Task: estimate the r2SCAN+rVV10 result for Y2CBr2 (space group R-3m).
Answer: percentage lattice strain Δa/a at 1% volume dilatation 0.15 and percent change in lattice parameter c per 1% change in volume 0.69

Q: What does r2SCAN meta-GGA give for tetragonal Sc4SiSe3 (space group I4/mmm)?
A: The percentage lattice strain Δa/a at 1% volume dilatation is 0.30 and the percent change in lattice parameter c per 1% change in volume is 0.39.

Task: estimate the r2SCAN meta-GGA result for orthorhombic titanium ruthenium silicide TiRuSi (space group Pnma).
Answer: percentage lattice strain Δa/a at 1% volume dilatation 0.50, Δb/b (%) per 1% ΔV/V 0.40 and percent change in lattice parameter c per 1% change in volume 0.10

Q: What does r2SCAN meta-GGA give for orthorhombic manganese boride Mn3B4 (space group Immm)?
A: The percentage lattice strain Δa/a at 1% volume dilatation is 0.27, the Δb/b (%) per 1% ΔV/V is 0.43 and the percent change in lattice parameter c per 1% change in volume is 0.30.

Q: What does r2SCAN meta-GGA give for tetragonal barium hafnium titanium oxide Ba8HfTi7O24 (space group I4mm)?
A: The percentage lattice strain Δa/a at 1% volume dilatation is 0.15 and the percent change in lattice parameter c per 1% change in volume is 0.70.

Task: estimate the r2SCAN+rVV10 result for triclinic Ba(OH)I·4H2O (space group P-1).
Answer: percentage lattice strain Δa/a at 1% volume dilatation 0.27, Δb/b (%) per 1% ΔV/V 0.45 and percent change in lattice parameter c per 1% change in volume 0.26

Task: estimate the r2SCAN meta-GGA result for Ca2MoO5 (space group C2).
Answer: percentage lattice strain Δa/a at 1% volume dilatation 0.35, Δb/b (%) per 1% ΔV/V 0.49 and percent change in lattice parameter c per 1% change in volume 0.18

Q: What does r2SCAN meta-GGA give for K2NiF4-type ZrBa2O4?
A: The percentage lattice strain Δa/a at 1% volume dilatation is 0.32 and the percent change in lattice parameter c per 1% change in volume is 0.36.

Task: estimate the r2SCAN+U result for rhombohedral magnesium tungsten fluoride MgWF6 (space group R-3).
Answer: percentage lattice strain Δa/a at 1% volume dilatation 0.54 and percent change in lattice parameter c per 1% change in volume -0.07

Q: What does r2SCAN meta-GGA give for tetragonal molybdenum phosphide MoP (space group I4_1md)?
A: The percentage lattice strain Δa/a at 1% volume dilatation is 0.29 and the percent change in lattice parameter c per 1% change in volume is 0.43.

Q: What does r2SCAN meta-GGA give for beta-MoB?
A: The percentage lattice strain Δa/a at 1% volume dilatation is 0.35, the Δb/b (%) per 1% ΔV/V is 0.33 and the percent change in lattice parameter c per 1% change in volume is 0.32.

Q: What does r2SCAN meta-GGA give for YRh2Si2 (space group I4/mmm)?
A: The percentage lattice strain Δa/a at 1% volume dilatation is 0.32 and the percent change in lattice parameter c per 1% change in volume is 0.36.

Task: estimate the r2SCAN meta-GGA result for wollastonite (CaSiO3) (space group P-1).
Answer: percentage lattice strain Δa/a at 1% volume dilatation 0.35, Δb/b (%) per 1% ΔV/V 0.26 and percent change in lattice parameter c per 1% change in volume 0.41

Q: What does r2SCAN+rVV10 give for tetragonal lanthanum silver antimonide LaAgSb2 (space group P4/nmm)?
A: The percentage lattice strain Δa/a at 1% volume dilatation is 0.25 and the percent change in lattice parameter c per 1% change in volume is 0.51.

Q: What does r2SCAN meta-GGA give for tetragonal barium copper oxide BaCu2O4 (space group I4_1/a)?
A: The percentage lattice strain Δa/a at 1% volume dilatation is 0.44 and the percent change in lattice parameter c per 1% change in volume is 0.12.

Task: estimate the r2SCAN meta-GGA result for tetragonal barium magnesium germanide BaMg2Ge2 (space group I4/mmm).
Answer: percentage lattice strain Δa/a at 1% volume dilatation 0.29 and percent change in lattice parameter c per 1% change in volume 0.42

Q: What does r2SCAN meta-GGA give for tetragonal Zn3P2S8 (space group P-4n2)?
A: The percentage lattice strain Δa/a at 1% volume dilatation is 0.43 and the percent change in lattice parameter c per 1% change in volume is 0.14.

Q: What does r2SCAN meta-GGA give for perovskite SnSrO3 (space group Pnma)?
A: The percentage lattice strain Δa/a at 1% volume dilatation is 0.36, the Δb/b (%) per 1% ΔV/V is 0.33 and the percent change in lattice parameter c per 1% change in volume is 0.31.

Task: estimate the r2SCAN meta-GGA result for orthorhombic intermetallic Ca2MgPd2 (space group Immm).
Answer: percentage lattice strain Δa/a at 1% volume dilatation 0.23, Δb/b (%) per 1% ΔV/V 0.30 and percent change in lattice parameter c per 1% change in volume 0.46

Task: estimate the r2SCAN+rVV10 result for NbS2Br2 (space group C2/m).
Answer: percentage lattice strain Δa/a at 1% volume dilatation 0.22, Δb/b (%) per 1% ΔV/V 0.07 and percent change in lattice parameter c per 1% change in volume 0.64

Task: estimate the r2SCAN meta-GGA result for SrZrF6 (space group Cmme).
Answer: percentage lattice strain Δa/a at 1% volume dilatation 0.32, Δb/b (%) per 1% ΔV/V 0.11 and percent change in lattice parameter c per 1% change in volume 0.57

Q: What does r2SCAN+rVV10 give for Sr2Bi2O2Te3 (space group C2/m)?
A: The percentage lattice strain Δa/a at 1% volume dilatation is 0.54, the Δb/b (%) per 1% ΔV/V is 0.22 and the percent change in lattice parameter c per 1% change in volume is 0.36.

Q: What does r2SCAN meta-GGA give for CaNiGa2 (space group Cmcm)?
A: The percentage lattice strain Δa/a at 1% volume dilatation is 0.15, the Δb/b (%) per 1% ΔV/V is 0.58 and the percent change in lattice parameter c per 1% change in volume is 0.27.

Q: What does r2SCAN meta-GGA give for orthorhombic intermetallic CaMg2Rh (space group Pnma)?
A: The percentage lattice strain Δa/a at 1% volume dilatation is 0.30, the Δb/b (%) per 1% ΔV/V is 0.28 and the percent change in lattice parameter c per 1% change in volume is 0.43.

Q: What does r2SCAN meta-GGA give for orthorhombic V3CAs (space group Cmcm)?
A: The percentage lattice strain Δa/a at 1% volume dilatation is 0.28, the Δb/b (%) per 1% ΔV/V is 0.58 and the percent change in lattice parameter c per 1% change in volume is 0.14.

Q: What does r2SCAN meta-GGA give for tetragonal CdAg2GeS4 (space group I-42m)?
A: The percentage lattice strain Δa/a at 1% volume dilatation is 0.34 and the percent change in lattice parameter c per 1% change in volume is 0.33.

Q: What does r2SCAN+rVV10 give for orthorhombic CuLaBaTeSe2 (space group Cmcm)?
A: The percentage lattice strain Δa/a at 1% volume dilatation is 0.19, the Δb/b (%) per 1% ΔV/V is 0.51 and the percent change in lattice parameter c per 1% change in volume is 0.30.

Q: What does r2SCAN meta-GGA give for hexagonal intermetallic YMgIn (space group P-62m)?
A: The percentage lattice strain Δa/a at 1% volume dilatation is 0.36 and the percent change in lattice parameter c per 1% change in volume is 0.28.

Q: What does r2SCAN+rVV10 give for monoclinic VOF3 (space group P2_1/c)?
A: The percentage lattice strain Δa/a at 1% volume dilatation is 0.38, the Δb/b (%) per 1% ΔV/V is 0.49 and the percent change in lattice parameter c per 1% change in volume is 0.13.

Task: estimate the r2SCAN+rVV10 result for tetragonal lead tin telluride Pb3SnTe4 (space group P4/mmm) (remark: In frozen waves, with the same functional and other k-points, the mode nearest to the one at 6i cm⁻¹ lies at 13, so that frequency is doubtful).
Answer: percentage lattice strain Δa/a at 1% volume dilatation 0.33 and percent change in lattice parameter c per 1% change in volume 0.34

Q: What does r2SCAN meta-GGA give for NiAs-type AlAs (space group P6_3/mmc)?
A: The percentage lattice strain Δa/a at 1% volume dilatation is 0.35 and the percent change in lattice parameter c per 1% change in volume is 0.31.

Q: What does r2SCAN meta-GGA give for tetragonal TaO5P (space group P4/n)?
A: The percentage lattice strain Δa/a at 1% volume dilatation is 0.29 and the percent change in lattice parameter c per 1% change in volume is 0.43.